{"compound": "Tl2SiBrI5", "space_group": "#107", "method": "r²SCAN", "remark": "without LO-TO splitting", "highest zone-center phonon [cm-1]": 319}
{"compound": "niobium(IV) sulfide", "system": "nanosheet", "method": "CHGNet 0.3.0 (machine-learned potential)", "remark": "without LO-TO splitting", "highest zone-center phonon [cm-1]": 307}